Computed values

crystal  system  theory  remark  θ_tilt of the chains (vs surface normal) [degrees]
W(110) (clean surface)  ordered monolayer of the phosphonic acid C11H25O4P (R-PO(OH)2 → RPO3H* + ½ H2, R = 11-hydroxyundecyl), coverage 3.54 molecules nm⁻², 1 per surface cell  rev-vdW-DF2  this kind of calculation missed its lab check; such tilts were far too large  51
Mo(110) (clean surface)  ordered monolayer of the amine C4H11N (R-NH2 → RNH2*, R = butyl), coverage 3.58 molecules nm⁻², 1 per surface cell  rev-vdW-DF2  this kind of calculation missed its lab check; such tilts were far too large  59
bare Cu(100)  ordered monolayer of the phosphonic acid C18H39O3P (R-PO(OH)2 → RPO3H* + ½ H2, R = octadecyl), 3.94 molecules per nm², 1 per cell  rev-vdW-DF2  this kind of calculation missed its lab check; such tilts were far too large  48